Simulation summary

Q: What does rev-vdW-DF2 give for CH2C(O)CHCC adsorbed on the Ru(10-11) surface?
A: The q_Bader(ads) is -1.28 e, the adsorption-induced work function shift Δφ for a surface area of 0.93 nm² per adsorbate is -0.25 eV and the ω_max of the adsorbate (harmonic) is 3055 cm-1.

Task: estimate the LDA result for defect-pyrochlore-type CaHfO3 (stress σ = 0) (remark: not checked against measurements; the defect-pyrochlore cell is probably only metastable; the defect-pyrochlore cell is partly reconstructed; the defect-pyrochlore cell's phonons weren't tested).
Answer: relative phase energy E − E(perovskite) 1092.4 meV per formula unit

Task: estimate the r2SCAN+rVV10 result for a single Mo adatom on Cu(111) with Ru in a quarter of its top layer (remark: this method missed its lab check on metal adatoms; the adatom is metastable, as it's lower once it enters or rearranges the surface; the slab's magnetism may be an artefact; the added element's arrangement is assumed).
Answer: ΔE_ads from the free atom (negative = exothermic) -3.685 eV

Task: estimate the r2SCAN + Landauer transport result for interstitial C at the Σ75 (3 -4 0)/(2 -11 10) 52.2° asymmetric grain boundary in CsCl-type NiAl (number 56 of 108 candidate sites, most stable first, ranked by a machine-learned force field, solute areal density 0.81 nm⁻²) (remark: this method missed its lab check on pure metals' clean boundaries; may not be converged).
Answer: solute-induced increase in specific grain boundary resistance 0.138 fΩ m², area-normalized resistance 0.860 fΩ m², R̄ (incident from (3 -4 0) grain) 46.7 %, R̄ (incident from (2 -11 10) grain) 47.2 % and Landauer conductance divided by cross-sectional area 0.5463 ×10¹⁵ S/m²

Q: What does HSE06 give for the ruthenium interstitial (Ru_i) in silicon-I (charge 0, spin 1, about Td symmetry, nucleus: Si with 4 Si at 2.36 Å, 6.08 Å from the atom with the most spin, mean of 24 alike)?
A: The local spin population from Voronoi analysis is 0.003 electrons and the PAW-sphere p spin population of the atom is 0.001 electrons.

Q: What does transition-state theory with Eckart tunneling on ωB97M-V//ωB97X-D3(BJ) give for Ni(CH2CHCH2)2 + Si2H6 → NiH(CH2CHCH2) + CH2CHCH2SiH2SiH3 (gas-phase ligand exchange) (remark: not checked against measurements)?
A: The decadic logarithm of the reaction rate constant in cm³ per molecule per second at 100 °C in the high-pressure limit is -25.6, the decadic logarithm of the reaction rate constant in cm³ per molecule per second at 200 °C in the high-pressure limit is -22.2, the decadic logarithm of the reaction rate constant in cm³ per molecule per second at 300 °C in the high-pressure limit is -20.7 and the decadic logarithm of the reaction rate constant in cm³ per molecule per second at 400 °C in the high-pressure limit is -19.8.

Task: estimate the RPBE result for interstitial C at the asymmetric 48.9° grain boundary (1 -4 0)/(-10 -2 7) (Σ51) in bcc Mo (site ranked 10 of 123 from the most stable by a learned potential, 0.81 solute atoms per nm²) (remark: not checked against measurements; the solute changed the boundary's structure).
Answer: energy change on moving the solute from its most stable site in bulk Mo to this site (negative if bound) -1.83 eV

Q: What does PBE0-D3(BJ)//ωB97X-D3(BJ) give for SeCl3 → SeCl2 + Cl (gas phase) (remark: not checked against measurements)?
A: The ΔE_diss(0 K) is 1.29 eV.

Q: What does HISS give for N_O in low-density a-InGaZnO4 (5.24 g/cm³) (O site, bond lengths before defect formation: 1.91 Å to Ga, 1.95 Å to Zn, 2.17 Å to In, ε_F at CBM, vs. ½N2 and ½O2) (remark: a learned potential made the glass; not checked against measurements, and a related check on crystals missed; a single hole may be bound too weakly; one site in one model)?
A: The E_f (q = 0) is 4.48 eV.

Task: estimate the HISS result for a substitutional cobalt dopant (CoGe) in diamond-cubic germanium (total magnetic moment 2 μB for q = -1 and 3 μB for q = -2) (remark: this level is far from its measurements; such barriers missed their lab check, and real ones can be far lower).
Answer: electron capture barrier E_b (classical, CCD, initial charge state q = -1) 1.06 eV, nonradiative electron capture barrier in the Marcus approximation, charge state -1 before capture 1.85 eV and non-radiative hole-capture barrier by Marcus theory, starting from charge state -2 0.38 eV

Task: estimate the r2SCAN+rVV10 result for a freestanding Hf0.5Zr0.5O2 membrane with (100) faces and 6 cation layers, derived from the polar oIII polymorph (Pca2_1) (P_s along c, interleaved Hf and Zr atomic layers, double-sided H2O adsorption, 3 per side per 26 Å² cell) (remark: not checked against measurements).
Answer: surface stress component parallel to the 5.04 Å lattice vector (positive = tensile) -0.34 N/m, surface stress ⊥ 5.04 Å cell edge (+ tensile, − compressive) -1.58 N/m and absolute value of the shear surface stress τ_xy with x parallel to the 5.04 Å lattice vector 0.11 N/m

Task: estimate the rev-vdW-DF2 result for an adlayer of Cp on Si-terminated C54-TiSi2(111) (1.36 nm² cell) (remark: the surface itself rearranges).
Answer: work function at a coverage of 0.7 per nm² 4.27 eV, Bader net charge per adsorbed species (mean) at 0.7/nm² -0.40 e, work function at a coverage of 5.1 per nm² 4.14 eV and Bader net charge per adsorbed species (mean) at 5.1/nm² -0.63 e

Q: What does r²SCAN give for a complex of a nitrogen vacancy and magnesium replacing silicon (VN–MgSi) in β-silicon nitride (3-coordinate N site, mean N–Si bond length 1.73 Å, spin-only moments 0 μB (charge +1) and 1 μB (charge 0)) (remark: one charge is never the lowest (negative U); this method missed its lab check)?
A: The charge-state transition level (0/1+) referenced to the VBM is 0.90 eV and the charge-state transition level (0/1+) under the CBM is 4.09 eV.

Task: estimate the B2GP-PLYP-D3(BJ)//ωB97X-D3(BJ) result for the gas-phase ion-pair formation e⁻ + MoEt → Mo⁺ + C2H5⁻ + e⁻ (remark: not checked against measurements).
Answer: thermodynamic threshold energy at 0 K 9.23 eV

Task: estimate the r²SCAN result for P21/c monoclinic ZrO2 with 12.5% La and 6.25% Ce cation-site substitution and 3.12% compensating O-site vacancies (fully relaxed Zr26La4Ce2O62 supercell, one special quasi-random structure) (remark: not checked against measurements).
Answer: pseudocubic lattice parameter, shortest axis 5.249 Å, pseudocubic lattice parameter b_pc, with a_pc ≤ b_pc ≤ c_pc 5.297 Å and long-axis lattice parameter of the pseudocubic cell 5.394 Å

Task: estimate the PBEsol on r2SCAN+rVV10 geometries result for a vacuum-separated ZrO2 (-111) slab containing 2 cation layers and constructed from the monoclinic structure (space group P21/c) (with 4 adsorbed H2O per face in a 44 Å² surface unit cell) (remark: not checked against measurements).
Answer: excess energy over the bulk monoclinic (P21/c) polymorph and free H2O molecules at 0 K -340.5 meV per cation

Task: estimate the r2SCAN with semicore states result for an In atom (bonded to 6 O at 2.10 to 2.29 Å) in amorphous ternary oxide containing indium and gallium in a mole ratio of 2 to 1 (defect-free quenched configuration #2) (remark: such values missed their lab check, which had only other elements; a learned potential made the glass; the sign means little, as η is near 1).
Answer: QCC C_Q for In-115 151 MHz

Task: estimate the harmonic transition-state theory on rev-vdW-DF2 result for the reaction Al(CH3)3I* + ScI2* → Al(CH3)2I* + Sc(CH3)I2* on Al/Sc-terminated Al3Sc(111) (remark: this method missed its lab check on barriers; the saddle is only one stage's, and another may be higher; DFT didn't follow the whole path).
Answer: base-10 logarithm of the per-site reverse rate constant in s⁻¹ at 300 °C and unit coverages 6.2

Q: What does ωB97M-V//ωB97X-D3(BJ) give for the gas-phase electron–WOBr collision process yielding the WBr⁺ fragment ion, a neutral O atom and 2 free electrons (remark: not checked against measurements)?
A: The thermodynamic threshold energy at 0 K is 15.24 eV.

Q: What does LDA on r2SCAN+rVV10 geometries give for an isolated slab with 6 metal-atom layers built from bulk P42/nmc ZrO2 in the (101) orientation (indexed on a 3.6 × 3.6 × 5.2 Å cell, 1×2 cell, bare, doped with 2 Y for Zr and 1 O vacancy per 91 Å² cell, dopants in the middle layers) (remark: not checked against measurements)?
A: The dopant solution energy (bixbyite Y2O3 consumed, monoclinic ZrO2 formed) is 0.045 eV per Y and the absolute value of the change in the vacuum potential jump on dopant incorporation is 0.20 eV.

Q: What does ωB97X-D3(BJ) give for RhCl3 + SiH4 → Rh(SiH3)Cl2 + HCl (silylation, gas phase) (remark: a ground state's spin is unsure)?
A: The change in entropy from reactants to products at 298 K and 1 bar is 22.6 J/(mol K) and the change in zero-point energy on reaction is -0.8 kJ mol⁻¹.

Q: What does RPBE give for H segregant at the Σ3 (112)[1-10] STGB in bcc W (1 solute atom per 0.74 nm²) (remark: the same calculation in r2SCAN missed its lab check)?
A: The solute binding energy at the most stable site relative to an interstitial site in bulk W, negative if bound is -0.61 eV.

Q: What does r2SCAN with semicore states give for an In atom (bonded to 6 O at 2.10 to 2.24 Å) in amorphous ternary oxide containing indium and gallium in a mole ratio of 3 to 1 (defect-free quenched configuration #3) (remark: such values missed their lab check, which had only other elements; a learned potential made the glass; the sign means little, as η is near 1)?
A: The QCC C_Q for In-115 is -137 MHz.

Task: estimate the r2SCAN+rVV10 result for trichloro(cyclopentadienyl)hafnium adsorbed on a-Al2O3 with a surface OH coverage of 7.2 per nm² (simulation cell cross-section 1.11 nm²) (remark: includes a surface proton's move; one patch of a glass that a learned potential made; the slab has a lower form).
Answer: change in the surface-normal dipole moment per cell on adsorption, positive if its positive end is on the vacuum side 0.09 e Å, zero-point correction to the adsorption energy, ΔE_ZPE 0.07 eV and molar entropy of adsorption (harmonic) at 250 °C and 1 bar -212 J/(mol K)